Simulation summary

- tetragonal Ba₈Bi₅Te (space group I4̄), Sb_Bi (site 2 of 2), 1 of 10 replaced: HSE06 average DOS within approximately ±0.4 eV of the Fermi level 0.610 states/eV per atom
- monoclinic Hf₃Nb₃TiC₇ (space group Cm), neutral Va_C (site 5 of 7), 42-atom simulation cell: r2SCAN average DOS within approximately ±0.4 eV of the Fermi level 0.253 states/eV per atom
- monoclinic Sn₆Te₃Se₂ (space group C2/m): MS0 average DOS within approximately ±0.4 eV of the Fermi level 0.366 states/eV per atom
- Ga3AlN3As (space group Pm), neutral Ga vacancy (site 1 of 6), 32-atom cell: r2SCAN+D4 average DOS within approximately ±0.4 eV of the Fermi level 0.114 states/eV per atom
- trigonal Hf₂ZrNbS₈ (space group P3m1), As_S (site 1 of 8), 1 of 24 replaced: vdW-DF2 average DOS within approximately ±0.4 eV of the Fermi level 0.309 states/eV per atom
- pyrite-type PdSe₂, Cr_Pd, 1 of 8 replaced: r2SCAN+rVV10 average DOS within approximately ±0.4 eV of the Fermi level 0.558 states/eV per atom, spin polarisation of the electronic states near the Fermi level -2.05 %, net spin magnetization integrated over the cell 2.494 Bohr magnetons, largest local spin magnetic moment μ_spin 3.001 Bohr magnetons
- Ta2RhAl3 (space group P63/mmc): r2SCAN+SOC average DOS within approximately ±0.4 eV of the Fermi level 0.550 states/eV per atom
- orthorhombic Ge₃C₂ (space group Imm2): LDA average DOS within approximately ±0.4 eV of the Fermi level 0.068 states/eV per atom
- orthorhombic Y₃Si (space group Pnma), neutral Va_Si, 32-atom simulation cell: r2SCAN+rVV10 average DOS within approximately ±0.4 eV of the Fermi level 1.122 states/eV per atom
- IrNi3Se8 (space group P-3m1): rVV10 average DOS within approximately ±0.4 eV of the Fermi level 0.493 states/eV per atom, Voigt–Reuss–Hill shear modulus 25.41 GPa, Hill-averaged Young's modulus 66.79 GPa, c11 143.5 GPa, c12 53.49 GPa, c13 32.38 GPa
- cubic Mo₃Al₂C (space group P4₁32): rev-vdW-DF2 average DOS within approximately ±0.4 eV of the Fermi level 0.677 states/eV per atom
- tetragonal PtNiCu₂ (space group I4̄m2), Co_Cu (site 1 of 2), 25% Co doping: LDA (remark: doubtful: the average over energy may be far from the value at the Fermi level itself, and can even change the other way) average DOS within approximately ±0.4 eV of the Fermi level 1.145 states/eV per atom